formula & space group & case & functional & geometry-optimised interlayer separation (layers 1 and 2 from the top) [angstrom] & geometry-optimised interlayer separation (layers 2 and 3 from the top) [angstrom] & geometry-optimised interlayer separation (layers 3 and 4 from the top) [angstrom] \\
\hline
Ir & No. 225 & free-standing (110) slab, 0.95 nm thick,, 7 atomic layers & DFT (r2SCAN) & 1.170 & 1.460 & 1.323 \\